DFT results

ωB97M-V//ωB97X-D3(BJ) run on the reactant complex of the gas-phase ligand exchange Sc(Me-amd)Cp2 + BH3 → ScHCp2 + BH2N(C(CH3)(NCH3))(CH3), singlet; Me-amd: N,N'-dimethylacetamidinate (remark: not checked against measurements) finished: ΔH_298 with respect to the isolated reactants = -104.4 kJ mol⁻¹
HSE06 run on baddeleyite-type hafnia, lanthanum–tantalum defect pair (La_Hf–Ta_Hf), charge -1, spin 1/2, about C1 symmetry, nucleus: Hf with 7 O at 2.04 to 2.24 Å, 3.5 Å from the atom with the most spin (remark: hardly checked against measurements for such a metal; the isotropic part lacks core polarization) finished: isotropic hyperfine coupling constant of ¹⁷⁷Hf = 5.83 MHz, dipolar ¹⁷⁷Hf hyperfine coupling constant T (A∥ = a_iso + 2T) = -0.23 MHz
PW6B95-D3(BJ)//ωB97X-D3(BJ) run on Ir(acac)(CO)2(g) + CH3SH(g) → Ir(CH3S)(CO)2(g) + Hacac(g), Hacac: acetylacetone (enol), acac: acetylacetonate (remark: the same calculation in ωB97M-V missed its lab check on activation energies; the saddle lies below the separated products; part of the path wasn't followed, so the barrier may be higher) finished: H(TS) − H(separated reactants) at 298 K on the singlet (S = 0) surface = 28.7 kJ mol⁻¹
optB86b-vdW on r²SCAN geometries run on Ti2CN (I41/amd), magnesium substituting for titanium (Mg_Ti), an ordered alloy (remark: not checked against measurements) finished: defect formation energy of dissolved Mg, chemical potentials fixed by bulk Mg and bulk Ti = 2.64 eV
RPBE//r²SCAN+rVV10 run on hydroxylated tetragonal SrTiO3(001) surface with SrO termination in reconstructed form, carrying OH that bridge two Sr and lattice OH, after 0.8 OH per nm² were exchanged for Cl, reaction OH(surface) + HCl(g) → Cl(surface) + H2O(g), 1.21 nm² cell (remark: not checked against measurements) finished: average ΔE of reaction over the coverage range from zero to the present coverage = -1.05 eV
LDA run on tetragonal ZrO2 (P42/nmc), clamped to the polar phase's (101) plane at -2% biaxial strain, in its own lowest orientation (remark: the same calculation in r2SCAN+rVV10 missed its lab check) finished: energy above the polar Pca2_1 film = 6.0 meV per formula unit
PBEsol on r²SCAN geometries run on rearranged form of amorphous SiO2 with OH, then modified (added HCl: 2.8 per nm²), recoil ejection of Cl from the surface, kick along the outward normal to the Cl atom, which has no covalent bonds to the surface and lies 0.25 Å below the highest atom, 1.45 nm² cell at 0 K (remark: not checked against measurements; it's an ion on the surface but leaves neutral, so this includes moving an electron; a learned potential made the glass) finished: unrelaxed binding energy of Cl (cost of removal as a neutral atom, all atoms fixed) = 5.88 eV
r²SCAN molecular dynamics run on reconstructed OH-terminated amorphous Al2O3 surface with 0.9 HCl/nm² added, recoil ejection of AlCl from the surface, kick along the outward normal to the group fragment of 1 Al and 1 Cl as a whole, which has 4 Al-O bonds to the surface and whose Al lies 2.50 Å below the highest atom, 1.11 nm² cell at 0 K (remark: not checked against measurements; a weaker kick already tears the group apart; a learned potential made the glass; the threshold for a recoil of one of its atoms alone could be quite different) finished: E_th for recoil ejection = 20.0 eV, E_th(recoil)/E_removal(frozen atoms) = 1.61